Calculations on RbFeF₃ (space group I4/mcm, no. 140) with r2SCAN yield a computed band gap of 1.4 eV.
Calculations on Ni₂(PO₄)F (space group I4₁/amd, no. 141) with r²SCAN+U yield a computed band gap of 3.8 eV.
Calculations on Y₂GeCl₂ (space group Pmmn, no. 59) with HSEsol yield a computed band gap of 0.0 eV.
With r2SCAN, we obtain for Lu₅Os₃Ir₈B₂ (space group P3m1, no. 156) a computed band gap of 0.0 eV.
Calculations on Li2ThTeO6 (space group P21) with HSE06 yield a computed band gap of 5.1 eV.
Calculations on RbK₃ZnO₃ (space group P1, no. 1) with PBEsol yield a computed band gap of 1.7 eV.
With HSE06, we obtain for Cs3Ag3As2 (space group R-3m) a computed band gap of 2.0 eV.
With r2SCAN, we obtain for Ba₄MgO₅ (space group P4/nmm, no. 129) a computed band gap of 2.5 eV.
With r²SCAN+rVV10, we obtain for CaCuGe₂O₆ (space group C2/c, no. 15) a computed band gap of 0.9 eV.
Calculations on Mn5FeO8 (space group I-4m2) with r2SCAN yield a computed band gap of 0.0 eV.
With r²SCAN+rVV10, we obtain for dittmarite-type KNiPO₄·H₂O a computed band gap of 3.0 eV.
Calculations on rhombohedral BaTiO₃ with HSE06 yield a computed band gap of 4.0 eV. As measured, BaTiO3 (perovskite, P4mm) has a band gap of 3.3 eV (approximate).